HSEsol gives Ti4WRu3 in P4/mmm a theoretical band gap of 0.0 eV.
GGA-PBEsol gives GeSn2C3 in P3m1 an energy of formation of 0.7 eV per atom.
HSE gives HfZrIr2As2 in P-4m2 a theoretical smallest direct gap of 0.699 eV.
HSE gives ZrPd6Sb in P4/mmm (remark: doubtful: it includes the strain energy of another functional's geometry) an energy of formation of -0.8 eV per atom.